Zr3Te(110)/YScO3(001) stack / r2SCAN+rVV10 with HSE06 band edges (remark: this method failed a lab check: a barrier's change between two metals on one substrate) / Schottky barrier height for electrons: 1.84 eV / Schottky barrier height for holes: 4.46 eV
Ho/CdSe(10-10) / r2SCAN with HSE06 band edges (remark: this method failed a lab check: a barrier's change between two contacts on one III–V crystal; this method failed a lab check: a barrier's change between two nitrides or other such compounds on Si or Ge; 4f levels left out) / Schottky barrier height for electrons: -0.503 eV / Schottky barrier height for holes: 1.92 eV